Calculations on the (010) surface of Li2TlCl3 in Immm (12.8 Å film) with mBEEF yield an IP of 6.95 eV.
With LDA, we obtain for the (100) surface of stannite Ag2CdGeSe4 in I-42m (8.8 Å film) an IP of 5.65 eV.